Computed values

Ge2N2O (space group Cmc21) / SevenNet-0+D3(BJ) (machine-learned potential) / formation energy from the elements -0.65 eV per atom
Li2TiO3 (lithium metatitanate) (space group C2/c) / revPBE (remark: doubtful: it includes the strain energy of another functional's geometry) / formation energy from the elements -2.55 eV per atom; vs expt.: Li2TiO3 (A): formation enthalpy -1670.7 kJ/mol, or -2.8859 eV/atom (298 K)
LuScSi2O7 (space group C2) / PBEsol / formation energy from the elements -3.26 eV per atom
Zn3GaBN4 (space group Cc) / PBEsol / formation energy from the elements -0.17 eV per atom
K4ZnAsP (space group R3m) / MACE-MPA-0 (machine-learned potential) / formation energy from the elements -0.43 eV per atom
LaTe3 (lanthanum tritelluride) (space group Cmcm) / PET-OMat-S (machine-learned potential) (remark: doubtful: it includes the strain energy of another functional's geometry) / formation energy from the elements -1.06 eV per atom
Nb4NiSi (space group P4/mcc) / PBEsol / formation energy from the elements -0.40 eV per atom
BaGe3 (space group P63/mmc) / PBEsol+D3(BJ) (remark: doubtful: it includes the strain energy of another functional's geometry) / formation energy from the elements -0.48 eV per atom
GeSi3 (space group R3m) / PBE / formation energy from the elements 0.02 eV per atom
WTiMoS6 (space group P3m1) / rev-vdW-DF2 / formation energy from the elements -1.10 eV per atom
3R-NbS2 (space group R3m), sheet, 1 layer / MS2 (remark: doubtful: it includes the strain energy of another functional's geometry) / formation energy from the elements -1.13 eV per atom
WMoS2Se2 (space group Pm) / PBE (remark: doubtful: it includes the strain energy of another functional's geometry) / formation energy from the elements -0.74 eV per atom
MnP-type palladium monogermanide / PBE / formation energy from the elements -0.46 eV per atom
NaLiNb2O6 (space group R3) / MACE-MPA-0 (machine-learned potential) / formation energy from the elements -2.60 eV per atom
Ti3Co2NiSi3 (space group Amm2) / WC (remark: doubtful: it includes the strain energy of another functional's geometry) / formation energy from the elements -0.84 eV per atom
Cd5S4Se (space group R3m) / r2SCAN / formation energy from the elements -0.81 eV per atom
Sn4HfGe3N8 (space group Pm) / LDA / formation energy from the elements -0.40 eV per atom
In6AlGaTe8 (space group Amm2) / LDA (remark: doubtful: it includes the strain energy of another functional's geometry) / formation energy from the elements -0.22 eV per atom
Zr3SSe5 (space group Cm) / PET-OMAD-S+D3(BJ) (machine-learned potential) / formation energy from the elements -1.38 eV per atom
Cd2Zn8S8TeSe (space group Pm) / PET-MAD-S 1.6 (machine-learned potential) / formation energy from the elements -0.89 eV per atom
MgSn3O4 (space group I4mm) / PBEsol+D3 / formation energy from the elements -1.62 eV per atom
PtPdSn8 (space group C222) / LDA (remark: doubtful: it includes the strain energy of another functional's geometry) / formation energy from the elements -0.29 eV per atom
ScIn2GaN4 (space group Cmmm) / r2SCAN (remark: doubtful: it includes the strain energy of another functional's geometry) / formation energy from the elements -0.49 eV per atom
Ti2NbVSi8 (space group C222) / PET-OMAD-S (machine-learned potential) / formation energy from the elements -0.64 eV per atom